Calculated properties

| Crystal | Space group | Case | Functional | Result |
|---|---|---|---|---|
| Ni3CoB2 | Fmm2 | - | PET-OMat-S (machine-learned potential) | bulk modulus 257 GPa |
| nickel dioxide | - | two-dimensional structure, +1.5% in-plane biaxial strain | GGA-PBEsol | ionization potential 8.03 eV |